Simulation summary

At the r²SCAN+rVV10 level, the etch step (*O)3Si(OH) + H2O(g) → (*O)2Si(OH)2 + *OH (H2O breaking the Si-O back bond, with a neighbouring group of the surface as the proton's relay) on non-crystalline SiO₂ with free OH at an areal density of 1.4 nm⁻² (at the silicon atom originally bound to oxygen at 1.62, 1.63, 1.65 and 1.66 Å, with the 1.63 Å bond being cleaved, 1.45 nm² slab model) (remark: one patch of a glass that a learned potential made; one site of one small amorphous model; other bonds change too; the surface is metastable, as it has a lower form) shows an out-of-plane dipole change per cell with the reaction products still adsorbed (relative to the surface before reaction, positive outwards) of 0.33 e Å.
At the r²SCAN+rVV10 level, the reaction Si-H* + BEt3 → Si-BEt2* + C2H6 (ligand exchange on a hydrogen-ended surface) on H-terminated Si(100)-(2×1) with one H per dimer atom (1.18 nm² surface cell) shows an outward dipole change Δμ per cell (TS − initial surface) of 0.19 e Å, a transition-state Hirshfeld charge of the reacting silicon atom of 0.09 e, a transition-state Hirshfeld charge of the reacting hydrogen atom of 0.03 e, a transition-state Hirshfeld charge of the reacting boron atom of 0.02 e, a transition-state Hirshfeld charge of the reacting carbon atom of -0.06 e and a Δμ_⊥ per cell after the step vs. the surface before it (positive outward, any gas product removed) of 0.20 e Å.
According to r²SCAN+rVV10, the etch step (*GeH)(*Si)2SiH + HCl(g) → (*Si)2SiHCl + *GeH2 (HCl breaking the Si-Ge dimer bond) on H/Si₀.₅Ge₀.₅(100)-(2×1) at a coverage of one H on each dimer atom (attack on the 2.46 Å bond of Si, initial distances to H, Si, Si and Ge of 1.49, 2.35, 2.36 and 2.46 Å respectively, 1.22 nm² slab cell) (remark: one random arrangement of the alloy) has a change in supercell dipole along the outward surface normal, from the pre-reaction surface to the post-reaction surface free of gaseous products of -0.11 e Å.